{"formula": "spinel Ni2GeO4", "xc": "Boltzmann equation in r²SCAN+U", "relative contribution of phonon coherences to the lattice thermal conductivity at 600 K (BTE, r2SCAN+U) [%]": 4.50, "mean fractional linewidth ⟨Γ/ω⟩ at T = 600 K from the r2SCAN+U phonon Boltzmann equation [%]": 2.20}